compound & system & method & remark & result \\
\hline
SiHCl3 adsorbed on Si(100)-(2×1), with one Cl on each dimer atom & coverage 0.85 per nm², intact & r2SCAN+rVV10 & - & net Bader charge on the adsorbate 0.00 e; vacuum level shift on adsorption -0.20 eV \\
CH$_{2}$CHCH(ads) on CoSi$_{2}$(111) with Si termination and a precoverage of 16.1 Si/nm² & lateral cell area: 1.12 nm² & rev-vdW-DF2 & - & net Bader charge on the adsorbate -1.24 e; work function change on adsorption -0.59 eV; highest harmonic wavenumber of the adsorbate 3018 cm-1 \\
SiCl$_{4}$ on hydroxylated α-Al$_{2}$O$_{3}$(1-102) (4.1 terminal OH, 4.1 bridging OH per nm²) & not dissociated, surface concentration 0.82E14 cm-2 & r2SCAN+rVV10 & at best metastable, as a reacted form is lower in r2SCAN+rVV10 & net Bader charge on the adsorbate -0.03 e; vacuum level shift on adsorption 0.46 eV \\
Sc(acac)3 adsorbed on Al/Sc-terminated Al3Sc(111) precovered with 1.5 acac per nm² & 2.03 nm² cell, acac: acetylacetonate & rev-vdW-DF2 & - & net Bader charge on the adsorbate -3.18 e; work function change on adsorption -0.85 eV; highest harmonic wavenumber of the adsorbate 3117 cm-1 \\
CuCl adsorbed on Al-terminated θ-CuAl2(001) precovered with 6.8 CH3 per nm² & 1.46 nm² cell & rev-vdW-DF2 & the surface itself rearranges; the layer rearranges into a higher form than its reference, and a lower one may exist; an adsorbed state may be short-lived & net Bader charge on the adsorbate -0.84 e; work function change on adsorption 0.49 eV; highest harmonic wavenumber of the adsorbate 382 cm-1 \\
HCOO on the (0001) surface of ruthenium precovered with 9.8 CO species per nm² & lateral cell area: 1.02 nm² & rev-vdW-DF2 & - & net Bader charge on the adsorbate -0.49 e; work function change on adsorption -0.36 eV; highest harmonic wavenumber of the adsorbate 3024 cm-1 \\
adsorbed cyclic CH$_{2}$CH$_{2}$CH$_{2}$CH$_{2}$CH on the HfN(100) surface exposing both Hf and N & - & rev-vdW-DF2 & the program warned about an electronic state & net Bader charge on the adsorbate -0.65 e; work function change on adsorption (one adsorbate per 1.03 nm²) 0.10 eV; highest harmonic wavenumber of the adsorbate 2987 cm-1 \\
In(acac)3 adsorbed on bare β-Ga2O3(010) & coverage 0.49 per nm², intact & r2SCAN+rVV10 & partly dissociated, with a bond stretched by over 18%; the surface is metastable, as it has a lower form & net Bader charge on the adsorbate 0.08 e; vacuum level shift on adsorption -1.42 eV \\
CO adsorbed on hydroxylated m-HfO$_{2}$(-111), 2.3 terminal + 2.3 bridging OH nm⁻² & not dissociated, surface concentration 0.76E14 cm-2 & r2SCAN+rVV10 & - & net Bader charge on the adsorbate 0.00 e; vacuum level shift on adsorption -0.13 eV \\
Ti(CH$_{3}$C(CH$_{2}$)CH$_{3}$)Cl$_{3}$ adsorbed on Al$_{3}$Ti(110) terminated by a layer of Al atoms & - & rev-vdW-DF2 & - & net Bader charge on the adsorbate -2.35 e; work function change on adsorption (one adsorbate per 1.4 nm²) 0.16 eV; highest harmonic wavenumber of the adsorbate 3003 cm-1 \\
C$_{2}$H$_{6}$ adsorption complex on an amorphous SiO$_{2}$ surface carrying Si-CH$_{3}$ groups (4.1 groups/nm²) & not dissociated, surface concentration 0.69E14 cm-2 & r2SCAN+rVV10 & one small patch, and a learned potential made the glass & net Bader charge on the adsorbate 0.00 e; vacuum level shift on adsorption 0.03 eV \\
Zr(MeCp)2Me(OMe) adsorbed on bare Cu(111) & not dissociated, surface concentration 0.67E14 cm-2 & r2SCAN+rVV10 & - & net Bader charge on the adsorbate 0.05 e; work function change on adsorption -1.06 eV \\
OSiO_ads on molybdenum (110) & - & rev-vdW-DF2 & - & net Bader charge on the adsorbate -1.51 e; work function change on adsorption (one adsorbate per 1.12 nm²) -0.03 eV; highest harmonic wavenumber of the adsorbate 561 cm-1 \\
cyclo[CH2CH2CH2CH2CH] adsorbed on N-terminated ε-TaN(10-11) & - & rev-vdW-DF2 & - & net Bader charge on the adsorbate -0.47 e; work function change on adsorption (one adsorbate per 1.12 nm²) -0.62 eV; highest harmonic wavenumber of the adsorbate 3005 cm-1 \\
CHNH/TaSi$_{2}$(10-12) (Si-terminated) & - & rev-vdW-DF2 & - & net Bader charge on the adsorbate -1.69 e; work function change on adsorption (one adsorbate per 1.53 nm²) -0.30 eV; highest harmonic wavenumber of the adsorbate 3362 cm-1 \\
octafluorocyclobutane adsorbed on bare NiAl(110) & not dissociated, surface concentration 1.08E14 cm-2 & r2SCAN+rVV10 & - & net Bader charge on the adsorbate -0.08 e; work function change on adsorption -0.12 eV \\